Within DD-PBE0 on HSE06 geometries, a carbon interstitial defect (C$_{\mathrm{i}}$) in monoclinic Ga$_2$O$_3$ (charge +3, spin 1/2, about Cs symmetry, nucleus: Ga with 6 O at 1.92 to 2.10 Å, 4.59 Å from the atom with the most spin) (remark: this charge is never the stable one) is found to have a quadrupole coupling eQVzz/h of ⁶⁹Ga of 14.6 MHz and a net spin on the atom (in its Voronoi cell) of 0.002 electrons.
Within PBEsol on HSE06 geometries, O on N's site next to a vacancy of Ga in wurtzite GaN in P63mc (charge +1, spin 3/2, about Cs symmetry, nucleus: Ga with 4 N at 1.93 to 1.94 Å, 1.93 Å from the atom with the most spin, mean of 2 alike, the lower in isotropic coupling's size of 2 such) (remark: a state with opposed spins is lower; the ground state is unsure) is found to have a quadrupole coupling eQVzz/h of ⁶⁹Ga of 8.93 MHz and a net spin on the atom (in its Voronoi cell) of -0.001 electrons.